Simulation summary

Compound	Space group	Case	Functional	Result
Sc2CS	P-4m2, #115	-	AM05	density of states within about 0.2 eV of the Fermi energy 0.144 states/eV per atom
Pt7Zr	I4/mmm, #139	-	MACE-MPA-0 (machine-learned potential)	bulk modulus K 230 GPa
In4AgNi3	Im-3m, #229	+2.25% [001]/[110] shear strain	r²SCAN+rVV10	density of states within about 0.2 eV of the Fermi energy 0.358 states/eV per atom; strain-induced change in total energy 1.256 meV per atom; shear component of the stress tensor 1.212 GPa
Ru3WNbV	P4mm, #99	-	LDA	density of states within about 0.2 eV of the Fermi energy 0.981 states/eV per atom
Ag2SiSe2S	Cmc2_1, #36	-	HSE	calculated Eg (direct) 2.317 eV; orientationally averaged effective hole mass (harmonic average) 0.949 m_e
NaBaAgGeS4	I-4	-	PET-OMat-S (machine-learned potential)	average volume per atom 25.1 Å³/atom
Mg4SSe2Te	Pmm2, #25	under 2 GPa	PBE0@PBE	calculated band gap Eg 3.52 eV
Sb2SSeTe	C2/m, #12	under biaxial strain of -2% in the (100) plane	vdW-DF2	strain-induced change in total energy 6.155 meV per atom; mean in-plane normal stress in the tension-positive convention -1.545 GPa